{"formula": "TiSiO4", "sg": "P2", "case": "-3% biaxial strain in the (100) plane", "xc": "DFT-PBEsol", "lattice constant a [Å]": 5.809, "lattice constant b [Å]": 5.172, "lattice constant c [Å]": 8.963, "density [g/cm³]": 2.589, "mean distance to the nearest neighbour [Å]": 1.675, "shortest distance from O to its first shell of neighbours [Å]": 1.624}
{"formula": "orthorhombic MgCo2O4", "sg": "Pmmn", "case": "biaxially strained by -3.6% in the (100) plane", "xc": "DFT-r2SCAN", "lattice constant a [Å]": 5.660, "lattice constant b [Å]": 9.572, "lattice constant c [Å]": 4.639, "density [g/cm³]": 5.449, "mean distance to the nearest neighbour [Å]": 1.888, "shortest distance from Mg to its first shell of neighbours [Å]": 1.983}
{"formula": "La2PdCuSb4", "sg": "P-4m2", "xc": "DFT-PBEsol", "lattice constant a [Å]": 4.416, "lattice constant c [Å]": 10.01, "density [g/cm³]": 7.952, "mean distance to the nearest neighbour [Å]": 2.930, "shortest distance from Cu to its first shell of neighbours [Å]": 2.664, "longest distance from Cu to its first shell of neighbours [Å]": 2.664}
{"formula": "InAl4N5", "sg": "R-3m", "case": "-0.75% biaxial strain in the (0001) plane", "xc": "DFT-PBEsol", "lattice constant a [Å]": 2.924, "lattice constant c [Å]": 36.52, "density [g/cm³]": 5.395, "mean distance to the nearest neighbour [Å]": 2.057, "shortest distance from In to its first shell of neighbours [Å]": 2.247, "longest distance from In to its first shell of neighbours [Å]": 2.247}
{"formula": "HfTiS4", "sg": "P-4m2", "case": "at 8 GPa", "xc": "DFT-PBE", "lattice constant a [Å]": 4.219, "lattice constant c [Å]": 6.101, "density [g/cm³]": 5.423, "mean distance to the nearest neighbour [Å]": 2.449, "shortest distance from Hf to its first shell of neighbours [Å]": 2.480, "longest distance from Hf to its first shell of neighbours [Å]": 2.480}
{"formula": "rhombohedral CdZn6Se3Te4", "sg": "R3m", "case": "biaxially strained by +3% in the (0001) plane", "xc": "DFT-r2SCAN", "lattice constant a [Å]": 4.355, "lattice constant c [Å]": 71.56, "density [g/cm³]": 5.306, "mean distance to the nearest neighbour [Å]": 2.568, "shortest distance from Te to its first shell of neighbours [Å]": 2.632, "longest distance from Te to its first shell of neighbours [Å]": 2.807}
{"formula": "trigonal WSSe", "sg": "P-3m1", "case": "uniaxial strain ε = -1% along [11-20]", "xc": "PBE+D3(BJ)", "lattice constant a [Å]": 3.212, "lattice constant c [Å]": 12.49, "density [g/cm³]": 8.828, "mean distance to the nearest neighbour [Å]": 2.447, "shortest distance from W to its first shell of neighbours [Å]": 2.408, "longest distance from W to its first shell of neighbours [Å]": 2.534}
{"formula": "LiInO2", "sg": "I41/amd", "case": "-2.4% biaxial strain in the (001) plane", "xc": "DFT-PBEsol", "lattice constant a [Å]": 4.235, "lattice constant c [Å]": 9.718, "density [g/cm³]": 5.859, "mean distance to the nearest neighbour [Å]": 2.129, "shortest distance from O to its first shell of neighbours [Å]": 2.129, "longest distance from O to its first shell of neighbours [Å]": 2.213, "experiment": "unstrained LiInO2 (tetragonal, α-LiFeO2 type, I41/amd): a = 4.316, c = 9.347 Å (X-ray diffraction)"}